DFT-r2SCAN predicts that Mn2Co3Al (Cmmm) has a K0 of 197 GPa.

r2SCAN+rVV10 gives Hg2SiF5 (P21/m) an ωp (E ∥ b) of 5.94 eV, a ħω_p,c of 0.22 eV and a plasma frequency maximized over polarization directions of 5.94 eV.

r2SCAN+rVV10 predicts that ordered InAs0.5P0.5(0 0 1) (P-4m2) has a surface energy per unit area of 1.0 J/m^2.

r2SCAN+rVV10 predicts that Zr2PdSb3(0 0 1) (P-4m2) has a surface energy per unit area of 1.0 J/m^2.

DFT-r2SCAN predicts that LaRh3Sb2 (C2/m) has a mass per unit volume of 9.52 g/cm³, a formation energy ΔEcp relative to the most competing phases of -28 meV atom⁻¹, an energy of cohesion of 5.05 eV/atom and a DOS at EF of 0.31 per eV per atom.

r2SCAN, for the best-conducting or the mean polarisation gives Li2Cu7Zn3 (Fmmm) a lowest plasmon energy (best-conducting or mean polarization) of 10.49 eV.

r2SCAN+rVV10 predicts that Ba2Ni2Zn (R-3m) has a mass per unit volume of 5.39 g/cm³, a formation energy ΔEcp relative to the most competing phases of 5 meV atom⁻¹, an energy of cohesion of 3.29 eV/atom and a DOS at EF of 0.84 per eV per atom.

r2SCAN, with independent particles gives ScNiB4 (Pbam) an extinction coefficient κ of the film at a wavelength of 365 nm of 2.11 and a film refractive index at 365 nm of 2.90.